{"formula": "NiRh2In3", "sg": "P-3m1", "xc": "r²SCAN", "unscreened Drude plasma energy [eV]": 4.59, "lowest bare plasma energy over all polarisations [eV]": 4.36, "lowest plasmon energy ħω_pl [eV]": 12.25, "localized surface plasmon resonance quality factor −ε1/ε2 at 633 nm": 0.13, "solar energy absorption of an opaque layer [%]": 43, "daylight transmittance of a 10 nm film [%]": 38}
{"formula": "AuCu5La6", "sg": "Immm", "xc": "r²SCAN", "unscreened Drude plasma energy [eV]": 4.65, "lowest bare plasma energy over all polarisations [eV]": 4.50, "lowest plasmon energy ħω_pl [eV]": 10.83, "localized surface plasmon resonance quality factor −ε1/ε2 at 633 nm": 0.09, "solar energy absorption of an opaque layer [%]": 41, "daylight transmittance of a 10 nm film [%]": 28}
{"formula": "Cu8HfIn3", "sg": "R3m", "xc": "r²SCAN", "unscreened Drude plasma energy [eV]": 3.55, "lowest plasmon energy ħω_pl [eV]": 13.23, "localized surface plasmon resonance quality factor −ε1/ε2 at 633 nm": 0.59, "solar energy absorption of an opaque layer [%]": 32, "daylight transmittance of a 10 nm film [%]": 19, "hyperbolic spectral bandwidth Δ(ħω) [eV]": 0.00}
{"formula": "Fe2HfTi", "sg": "Fm-3m", "xc": "r²SCAN", "unscreened Drude plasma energy [eV]": 2.88, "lowest plasmon energy ħω_pl [eV]": 10.71, "solar energy absorption of an opaque layer [%]": 46, "daylight transmittance of a 10 nm film [%]": 14, "average imaginary part of the interband relative permittivity (800–2500 nm)": 22}
{"formula": "BaPt", "sg": "P63/mmc", "xc": "r²SCAN", "unscreened Drude plasma energy [eV]": 2.41, "lowest bare plasma energy over all polarisations [eV]": 2.23, "lowest plasmon energy ħω_pl [eV]": 7.66, "solar energy absorption of an opaque layer [%]": 59, "daylight transmittance of a 10 nm film [%]": 54, "hyperbolic spectral bandwidth Δ(ħω) [eV]": 0.18}
{"formula": "AgMg2Sc", "sg": "F-43m", "xc": "r²SCAN", "unscreened Drude plasma energy [eV]": 3.89, "lowest plasmon energy ħω_pl [eV]": 11.63, "localized surface plasmon resonance quality factor −ε1/ε2 at 633 nm": 0.19, "solar energy absorption of an opaque layer [%]": 42, "daylight transmittance of a 10 nm film [%]": 35, "average imaginary part of the interband relative permittivity (800–2500 nm)": 39}
{"formula": "Cu2Au3Ge", "sg": "P4/mmm", "xc": "r²SCAN", "unscreened Drude plasma energy [eV]": 6.83, "localized surface plasmon resonance quality factor −ε1/ε2 at 633 nm": 1.0, "solar energy absorption of an opaque layer [%]": 24, "daylight transmittance of a 10 nm film [%]": 27, "hyperbolic spectral bandwidth Δ(ħω) [eV]": 0.00, "average imaginary part of the interband relative permittivity (800–2500 nm)": 51}
{"formula": "MgNiZnZr", "sg": "F-43m", "xc": "r²SCAN", "unscreened Drude plasma energy [eV]": 3.31, "lowest plasmon energy ħω_pl [eV]": 13.61, "solar energy absorption of an opaque layer [%]": 44, "daylight transmittance of a 10 nm film [%]": 28, "average imaginary part of the interband relative permittivity (800–2500 nm)": 41}
{"formula": "La3Cu3Au2", "sg": "Cmcm", "xc": "r²SCAN", "unscreened Drude plasma energy [eV]": 3.00, "lowest bare plasma energy over all polarisations [eV]": 2.43, "lowest plasmon energy ħω_pl [eV]": 11.73, "localized surface plasmon resonance quality factor −ε1/ε2 at 633 nm": 0.79, "solar energy absorption of an opaque layer [%]": 36, "daylight transmittance of a 10 nm film [%]": 43}
{"formula": "CaNi2Si3", "sg": "Cmcm", "xc": "r²SCAN", "unscreened Drude plasma energy [eV]": 2.36, "lowest bare plasma energy over all polarisations [eV]": 1.95, "lowest plasmon energy ħω_pl [eV]": 17.12, "solar energy absorption of an opaque layer [%]": 44, "daylight transmittance of a 10 nm film [%]": 24, "hyperbolic spectral bandwidth Δ(ħω) [eV]": 0.00}
{"formula": "P4Pd4Ti5", "sg": "I4/m", "xc": "r²SCAN", "unscreened Drude plasma energy [eV]": 2.47, "lowest bare plasma energy over all polarisations [eV]": 2.38, "lowest plasmon energy ħω_pl [eV]": 18.92, "localized surface plasmon resonance quality factor −ε1/ε2 at 633 nm": 0.01, "solar energy absorption of an opaque layer [%]": 45, "daylight transmittance of a 10 nm film [%]": 25}
{"formula": "VZn", "sg": "Cmme", "xc": "r²SCAN", "unscreened Drude plasma energy [eV]": 4.77, "lowest bare plasma energy over all polarisations [eV]": 3.69, "lowest plasmon energy ħω_pl [eV]": 15.52, "solar energy absorption of an opaque layer [%]": 40, "daylight transmittance of a 10 nm film [%]": 16, "hyperbolic spectral bandwidth Δ(ħω) [eV]": 0.00}
{"formula": "eta-carbide-type OPt2Zr4", "xc": "r²SCAN", "unscreened Drude plasma energy [eV]": 1.49, "lowest plasmon energy ħω_pl [eV]": 14.22, "solar energy absorption of an opaque layer [%]": 48, "daylight transmittance of a 10 nm film [%]": 28, "average imaginary part of the interband relative permittivity (800–2500 nm)": 33}
{"formula": "Au6Ca5Y", "sg": "Immm", "xc": "r²SCAN", "unscreened Drude plasma energy [eV]": 5.49, "lowest bare plasma energy over all polarisations [eV]": 4.87, "lowest plasmon energy ħω_pl [eV]": 10.96, "localized surface plasmon resonance quality factor −ε1/ε2 at 633 nm": 1.6, "solar energy absorption of an opaque layer [%]": 30, "daylight transmittance of a 10 nm film [%]": 62}
{"formula": "PrZn2", "sg": "Imma", "xc": "r²SCAN", "unscreened Drude plasma energy [eV]": 3.84, "lowest bare plasma energy over all polarisations [eV]": 3.71, "lowest plasmon energy ħω_pl [eV]": 12.53, "localized surface plasmon resonance quality factor −ε1/ε2 at 633 nm": 0.27, "solar energy absorption of an opaque layer [%]": 40, "daylight transmittance of a 10 nm film [%]": 30}
{"formula": "Cd3Y", "sg": "Cmcm", "xc": "r²SCAN", "unscreened Drude plasma energy [eV]": 4.67, "lowest bare plasma energy over all polarisations [eV]": 4.03, "lowest plasmon energy ħω_pl [eV]": 10.47, "localized surface plasmon resonance quality factor −ε1/ε2 at 633 nm": 0.56, "solar energy absorption of an opaque layer [%]": 36, "daylight transmittance of a 10 nm film [%]": 31}